DFT results

With r2SCAN, we obtain for Co₂Ag₂Cu(11-20) (R3m, No. 160) (8.0-Å-thick slab) a γ_surf of 1.21 J m⁻².
Calculations on the (100) surface of CaNi2In2 (I4/mmm) (4.3 Å film) with PBEsol yield a γ_surf of 1.01 J m⁻².
With BEEF-vdW, we obtain for Sr₂SbBr(11-20) (R-3m, No. 166) (4.7-Å-thick slab) a γ_surf of 0.49 J m⁻².
Calculations on CaYIr(110) (F-43m, No. 216) (7.1-Å-thick slab) with PET-MAD-S 1.6+D3(BJ) (machine-learned potential) yield a γ_surf of 1.16 J m⁻².
Calculations on the (101) surface of Nb4Ir5Zn (P4/mmm) (8.5 Å film) with vdW-DF3-opt1 (remark: doubtful: it includes the strain energy of another functional's geometry) yield a γ_surf of 2.99 J m⁻².
Calculations on the (010) surface of SrCaPdGa (Amm2) (10.9 Å film) with HSE06 (remark: doubtful: it includes the strain energy of another functional's geometry) yield a γ_surf of 0.71 J m⁻².
With PET-OMat-S (machine-learned potential), we obtain for ThCd₂(11-20) (P6/mmm, No. 191) (5.0-Å-thick slab) a γ_surf of 0.81 J m⁻².
Calculations on cubic HgF₂(110) (15.7-Å-thick slab) with vdW-DF yield a γ_surf of 0.59 J m⁻².
With PBEsol, we obtain for the (100) surface of Ti3B4 (Immm) (6.0 Å film) a γ_surf of 3.80 J m⁻².
Calculations on the (110) surface of Au5Ag4Ge (P4/mmm) (8.2 Å film) with HSE06 (remark: doubtful: it includes the strain energy of another functional's geometry) yield a γ_surf of 0.86 J m⁻².
With HSE06, we obtain for Hf₂Mo₂C₃(001) (C2/m, No. 12) (15.6-Å-thick slab) (remark: doubtful: it includes the strain energy of another functional's geometry) a γ_surf of 2.43 J m⁻².
Calculations on the (11-20) surface of YScAu2Ga2 (P-3m1) (8.8 Å film) with HISS (remark: doubtful: it includes the strain energy of another functional's geometry) yield a γ_surf of 1.62 J m⁻².
With SevenNet-0 (machine-learned potential), we obtain for CaRh₂GeP(100) (I4mm, No. 107) (6.0-Å-thick slab) a γ_surf of 1.08 J m⁻².
With SevenNet-l3i5 (machine-learned potential), we obtain for TiNiP(001) (Pnma, No. 62) (10.3-Å-thick slab) a γ_surf of 1.76 J m⁻².
With HSE06, we obtain for Al₂SiSe(110) (I-42d, No. 122) (8.0-Å-thick slab) (remark: doubtful: it includes the strain energy of another functional's geometry) a γ_surf of 0.75 J m⁻².
Calculations on ThZn₄(100) (I4/mmm, No. 139) (6.3-Å-thick slab) with optPBE-vdW (remark: doubtful: it includes the strain energy of another functional's geometry) yield a γ_surf of 1.34 J m⁻².
With mBEEF, we obtain for Ag₂CuAl₄(010) (Imm2, No. 44) (9.6-Å-thick slab) (remark: doubtful: it includes the strain energy of another functional's geometry) a γ_surf of 1.01 J m⁻².
Calculations on CsAgTeCl₆(11-20) (P312, No. 149) (10.4-Å-thick slab) with HISS (remark: doubtful: it includes the strain energy of another functional's geometry) yield a γ_surf of 0.12 J m⁻².
Calculations on Pt₃Cu₄(001) (I4/mmm, No. 139) (12.1-Å-thick slab) with HSE06 (remark: doubtful: it includes the strain energy of another functional's geometry) yield a γ_surf of 1.87 J m⁻².
Calculations on Ti₂ZnGe₃(010) (Amm2, No. 38) (3.7-Å-thick slab) with PET-OMat-S (machine-learned potential) yield a γ_surf of 1.44 J m⁻².
With HSE06, we obtain for LiTl₂TiCl₆(10-10) (P-3m1, No. 164) (5.9-Å-thick slab) a γ_surf of 0.05 J m⁻².
Calculations on CsBeBr₃(010) (Cmc2₁, No. 36) (21.4-Å-thick slab) with TM (remark: doubtful: it includes the strain energy of another functional's geometry) yield a γ_surf of 0.11 J m⁻².
Calculations on Sc₂Ni₆Si(0001) (P-3m1, No. 164) (10.6-Å-thick slab) with HSE06 (remark: doubtful: it includes the strain energy of another functional's geometry) yield a γ_surf of 1.49 J m⁻².
Calculations on ZnIn₈(100) (I4/mmm, No. 139) (9.9-Å-thick slab) with LDA (remark: doubtful: it includes the strain energy of another functional's geometry) yield a γ_surf of 0.57 J m⁻².
Calculations on PtNi₂Cu₅(100) (I4/mmm, No. 139) (5.4-Å-thick slab) with PBEsol yield a γ_surf of 2.15 J m⁻².
Calculations on MgRuCoGe(110) (F-43m, No. 216) (18.8-Å-thick slab) with optB86b-vdW (remark: doubtful: it includes the strain energy of another functional's geometry) yield a γ_surf of 1.81 J m⁻².
With r2SCAN+SOC, we obtain for AuAgSn₂(001) (P2₁/m, No. 11) (21.1-Å-thick slab) (remark: doubtful: it includes the strain energy of another functional's geometry) a γ_surf of 0.46 J m⁻².
With HSE06, we obtain for Pt₂B(10-11) (P6₃/mmc, No. 194) (7.3-Å-thick slab) (remark: doubtful: it includes the strain energy of another functional's geometry) a γ_surf of 1.22 J m⁻².
Calculations on LiBaGaP₂(110) (C2/m, No. 12) (7.6-Å-thick slab) with r2SCAN yield a γ_surf of 0.91 J m⁻².
With PBEsol, we obtain for FeZn(110) (P4/mmm, No. 123) (5.4-Å-thick slab) a γ_surf of 1.95 J m⁻².
With r2SCAN, we obtain for the (001) surface of Zr2IrP (P21/m) (21.2 Å film) a γ_surf of 1.87 J m⁻².
With BEEF-vdW, we obtain for Zr₆MoAg(100) (C2/m, No. 12) (7.0-Å-thick slab) (remark: doubtful: it includes the strain energy of another functional's geometry) a γ_surf of 1.67 J m⁻².